First-principles data

Li2HgPb [#225]
functional: r2SCAN+rVV10
calculated density: 9.13 g/cm3
ΔE vs. competing phases: 18 meV/atom
cohesive energy per atom: 2.10 eV atom⁻¹
density of states at the Fermi energy: 0.31 per eV per atom

CaLuSe2 [#141]
functional: r2SCAN, from the optical spectrum
free-carrier plasma frequency ωp: 4.54 eV

HgTe2O5 [#60]
functional: r2SCAN with independent particles and HSE06's gap, at long wavelengths
zero-frequency birefringence at the independent-particle level: 0.026
n(0) (IPA): 2.07

CaCH [C2/m]
functional: r2SCAN+rVV10
volume: 14.5 Å³ per atom

LiAgBi [P-6m2]
functional: PBEsol
formation energy: -0.18 eV atom⁻¹

Hg2CdCl2F4 [P-3m1]
functional: GW (G0W0@r2SCAN)
theoretical E_gap: 3.77 eV

Ga3PTe3 [C2221]
functional: HSE06
theoretical minimum direct band gap: 0.68 eV
calculated density: 5.34 g/cm3

TlOCl [#59]
functional: HSE06 with spin-orbit coupling
theoretical E_gap: 1.70 eV

Ga2GeO5 [#12]
functional: HSE06
theoretical minimum direct band gap: 4.65 eV

LaY4Pd3 [#123]
functional: r2SCAN
formation energy: -0.64 eV atom⁻¹

Na2MgO2 [#62]
functional: r2SCAN
magnetic moment per atom: 0.00 μB/atom

NaBa2CuO4 [#139]
functional: r2SCAN+rVV10
theoretical E_gap: 1.03 eV